DFT results

Crystal & Symmetry & System & Method & Remark & Result \\
\hline
ordered TiCuIn₀.₅Ga₀.₅ & No. 187 & fixed Ti₂Pd₂InGa cell & PBEsol & - & DOS near EF (about ±0.2 eV) 0.853 states/eV per atom; free-carrier plasma energy averaged over all directions 3.895 eV; bare in-plane plasma frequency ωp,ab 2.339 eV; free-carrier plasma energy in the c direction 5.880 eV; directionally averaged resistivity–mean free path product 11.58 10⁻¹⁶ Ω m²; bulk resistivity × MFP, basal plane 29.05 10⁻¹⁶ Ω m² \\
Ca₂PdIn & No. 123 & - & OFR2 & - & DOS near EF (about ±0.2 eV) 0.465 states/eV per atom; average band velocity magnitude at EF 6.777 10⁵ m/s \\
BaFe2PAs & I4mm & -1.5% uniaxial strain along [100] & r2SCAN+rVV10 & - & DOS near EF (about ±0.2 eV) 0.559 states/eV per atom; strain energy 1.954 meV per atom; stress along the uniaxial loading direction (positive for tension) -2.225 GPa \\
NiAs-type SnCu & - & -2.4% biaxial strain parallel to (101̄0) & HSE06 & doubtful: the k-mesh, or the interpolation on it, may be too coarse & DOS near EF (about ±0.2 eV) 0.260 states/eV per atom; average band velocity magnitude at EF 13.19 10⁵ m/s \\
Pt₅In & No. 189 & - & HSE06 & - & DOS near EF (about ±0.2 eV) 0.815 states/eV per atom \\
NiCu₃In₂ & No. 164 & - & PBEsol & - & DOS near EF (about ±0.2 eV) 0.309 states/eV per atom \\
AlHf₄N₄ & No. 87 & under 4 GPa & HSE06 & - & DOS near EF (about ±0.2 eV) 0.340 states/eV per atom \\
Ti2PdN & R3m & - & PBEsol & - & DOS near EF (about ±0.2 eV) 0.762 states/eV per atom; average band velocity magnitude at EF 2.464 10⁵ m/s; shear modulus (VRH average) 73.07 GPa; isotropic Young's modulus in the Voigt–Reuss–Hill (VRH) scheme 195.7 GPa; c11 315.6 GPa; c12 160.3 GPa \\
PtPdNi₂Si₂ & No. 99 & - & LDA & - & DOS near EF (about ±0.2 eV) 0.157 states/eV per atom \\
NbCu5 & F-43m & - & r2SCAN & - & DOS near EF (about ±0.2 eV) 0.477 states/eV per atom; free-carrier plasma energy averaged over all directions 2.133 eV; directionally averaged resistivity–mean free path product 26.63 10⁻¹⁶ Ω m² \\
TaPt2SSe5 & P3m1 & at 1 GPa & rVV10 & - & DOS near EF (about ±0.2 eV) 0.317 states/eV per atom \\
Zr2PdPtCu2In2 & P-4m2 & - & PBEsol & - & DOS near EF (about ±0.2 eV) 0.409 states/eV per atom \\
CrAu3 & Pm-3m & - & HSE06 & - & DOS near EF (about ±0.2 eV) 0.214 states/eV per atom; spin polarization near EF -21.43 %; maximum local spin moment 4.196 Bohr magnetons \\
NbMo₂Pt & No. 123 & - & r2SCAN & - & DOS near EF (about ±0.2 eV) 0.953 states/eV per atom; average band velocity magnitude at EF 5.206 10⁵ m/s; free-carrier plasma energy averaged over all directions 7.132 eV; bare in-plane plasma frequency ωp,ab 7.140 eV; free-carrier plasma energy in the c direction 7.116 eV; directionally averaged resistivity–mean free path product 5.891 10⁻¹⁶ Ω m² \\
VTi₂SiC₄ & No. 156 & -1.5% uniaxial deformation along [112̄0] & r2SCAN+rVV10 & - & DOS near EF (about ±0.2 eV) 0.314 states/eV per atom \\
NbMo & Cmmm & - & PBEsol & - & DOS near EF (about ±0.2 eV) 0.616 states/eV per atom; average band velocity magnitude at EF 7.808 10⁵ m/s; shear modulus (VRH average) 82.95 GPa; isotropic Young's modulus in the Voigt–Reuss–Hill (VRH) scheme 222.4 GPa; relative energy E_rel vs. the CsCl-type polymorph 44.84 meV per atom; VRH Poisson's ratio 0.341 \\
EuGe2-type BaSi₂ & - & under 4 GPa & PBEsol & doubtful & DOS near EF (about ±0.2 eV) 0.386 states/eV per atom \\
MoAu₂ & No. 227 & - & PBEsol & - & DOS near EF (about ±0.2 eV) 1.065 states/eV per atom; free-carrier plasma energy averaged over all directions 4.278 eV \\
NbSi₄C₅ & No. 44 & - & GFN1-xTB (tight binding) & - & DOS near EF (about ±0.2 eV) 0.601 states/eV per atom \\
NiPtCu₈ & No. 83 & +1.6% biaxial strain parallel to (001) & PBEsol & doubtful & DOS near EF (about ±0.2 eV) 0.446 states/eV per atom \\
WRuIrCu & No. 47 & - & r2SCAN+rVV10 & - & DOS near EF (about ±0.2 eV) 0.525 states/eV per atom; average band velocity magnitude at EF 3.758 10⁵ m/s; free-carrier plasma energy averaged over all directions 4.135 eV; directionally averaged resistivity–mean free path product 14.96 10⁻¹⁶ Ω m² \\
ordered Hf₀.₅Zr₀.₅SeTe & No. 8 & - & r2SCAN+D3(BJ) & - & DOS near EF (about ±0.2 eV) 0.101 states/eV per atom \\
Ir₅In & No. 189 & fixed Pt₅In cell & OFR2 & - & DOS near EF (about ±0.2 eV) 0.954 states/eV per atom \\
TaTi3CN & Cm & - & HSEsol+SOC & - & DOS near EF (about ±0.2 eV) 0.533 states/eV per atom \\
MgHfCu₂ & No. 123 & - & vdW-DF3-opt2 & - & DOS near EF (about ±0.2 eV) 0.667 states/eV per atom; average band velocity magnitude at EF 4.466 10⁵ m/s \\
SrPtSb & No. 194 & - & LDA & - & DOS near EF (about ±0.2 eV) 0.753 states/eV per atom \\
ScMg₆Y & No. 123 & - & r2SCAN+SOC & - & DOS near EF (about ±0.2 eV) 0.852 states/eV per atom \\
CaLiScIn & No. 216 & - & PBEsol & - & DOS near EF (about ±0.2 eV) 0.727 states/eV per atom; average band velocity magnitude at EF 3.021 10⁵ m/s; shear modulus (VRH average) 27.19 GPa; isotropic Young's modulus in the Voigt–Reuss–Hill (VRH) scheme 67.44 GPa; c11 63.34 GPa; c12 33.19 GPa \\
InSnBi & No. 216 & - & PBEsol & - & DOS near EF (about ±0.2 eV) 0.671 states/eV per atom; average band velocity magnitude at EF 8.765 10⁵ m/s \\
ordered Zr₀.₂₅Hf₀.₇₅N & No. 139 & - & SG4 & - & DOS near EF (about ±0.2 eV) 0.305 states/eV per atom \\
Nb₂Pt & No. 140 & under 9 GPa & HSE06 & - & DOS near EF (about ±0.2 eV) 0.665 states/eV per atom \\
YNiCuZn & No. 160 & - & r2SCAN & - & DOS near EF (about ±0.2 eV) 0.543 states/eV per atom; average band velocity magnitude at EF 5.488 10⁵ m/s; free-carrier plasma energy averaged over all directions 5.603 eV; bare in-plane plasma frequency ωp,ab 6.263 eV; free-carrier plasma energy in the c direction 3.966 eV; directionally averaged resistivity–mean free path product 10.00 10⁻¹⁶ Ω m² \\